## GaN, defect pair of a B-for-Ga substitution and a N monovacancy, charge state +3, Cs symmetry
r²SCAN results
mean B–N distance (defect B to 3 N neighbours): 1.524 Å
net integrated spin magnetization: 0 μB

## AlN, defect pair of a B-for-Al substitution and a N monovacancy, charge state +3, Cs symmetry
RPBE at r2SCAN's lattice results
mean B–N distance (defect B to 3 N neighbours): 1.525 Å